{"compound": "MgBeS2", "space_group": "P-4m2", "method": "r2SCAN", "electron effective mass [m_e]": 0.47}